Computed values

At the r2SCAN level, CaAlAcO4 (I4mm) shows a volume of 12.8 Å³ per atom.